Simulation summary

| compound | system | functional | remark | lower limit of the base-10 logarithm of the rate of uptake on TiSi2(001) relative to that on SiO2 at 150 °C | lower limit of the base-10 logarithm of the rate of uptake on TiSi2(001) relative to that on SiO2 at 250 °C | lower limit of the base-10 logarithm of the rate of uptake on TiSi2(001) relative to that on SiO2 at 350 °C | upper end of the estimated range of log10 of the TiSi2(001)-to-SiO2 uptake rate ratio at 150 °C | upper end of the estimated range of log10 of the TiSi2(001)-to-SiO2 uptake rate ratio at 250 °C | upper end of the estimated range of log10 of the TiSi2(001)-to-SiO2 uptake rate ratio at 350 °C |
|---|---|---|---|---|---|---|---|---|---|
| clean C54 TiSi2(001) versus amorphous SiO2 with 4.1 OH groups per nm² | initial uptake of tricarbonyl(1,3-cyclohexadiene)ruthenium with no inhibitor, under 10 Pa of precursor | transition-state theory on r2SCAN+rVV10 (no better than guessing on published processes) | this method missed its lab check on sticking probabilities; first steps on ideal surfaces, not a film's selectivity; one patch of a glass that a learned potential made; the limits are for a further step that takes 1 s or no time; the slab has a lower form; this approach missed its lab check on selectivity; uptake on SiO2 may be too low; uptake on TiSi2(001) may be too high | 4.6 | 4.8 | 4.9 | 12.4 | 13.5 | 12.0 |